Formula  Symmetry  System  Method  Remark  Result
PdIrLaAs2  #129  substitutional Sr on the La site (SrLa), 1 out of 8  HSE06  -  DOS within ~0.4 eV of EF 0.329 states/eV per atom
LaPd2O4  I41/a  neutral La-on-Pd antisite, 28-atom cell  vdW-DF-C09  -  DOS within ~0.4 eV of EF 0.541 states/eV per atom
GeO2  -  (001)-oriented slab, thickness of about 10 Å, with substitution of the outermost O by Se  PBEsol  -  calculated VBM–CBM gap 0.00 eV
V2MgO6  #12  neutral missing Mg atom (Va_Mg), 54 atoms per supercell  LDA  -  cell spin magnetic moment 1.99 Bohr magnetons; maximum spin magnetic moment on a single atom 0.326 Bohr magnetons
Ti5WC4Si2  #156  substitutional Ga on the Si site (GaSi) (next to 6 Ti), 1 out of 8  SevenNet-0 (machine-learned potential)  -  substitution energy -0.10 eV
L12 Rh3Ti  -  (111)-oriented surface, 8.8 Å thick layer  MS-PBEl  -  DOS within ~0.2 eV of EF 0.944 states/eV per atom
Rh7ScCa2P3  #119  -  r2SCAN+SOC  -  DOS within ~0.4 eV of EF 0.570 states/eV per atom
NbZr2Se6  #12  -  LDA  doubtful: it includes the strain energy of another functional's geometry  heat of formation -1.19 eV atom⁻¹
InAl4AgSe8  #111  -  PET-OMAD-S+D3(BJ) (machine-learned potential)  -  V/N 23.5 Å^3/atom
AuRhFe2  #123  substitutional Cu on the Au site (CuAu), 1 out of 8  r2SCAN  -  a 3.862 Å; lattice parameter c 3.721 Å; average distance from the dopant site to its 12 nearest neighbors 2.644 Å; ΔV/V (per-atom volumes) -1.254 %
CrMoAsP3  #8  -  PET-OMat-S (machine-learned potential)  -  vt (polycrystal) 3.951 km/s; elastic Debye temperature θD 534.8 K
NiCo6Si7  #12  -  HSE06  -  DOS within ~0.4 eV of EF 0.200 states/eV per atom; spin polarization near the Fermi level -24.81 %; maximum spin magnetic moment on a single atom 1.101 Bohr magnetons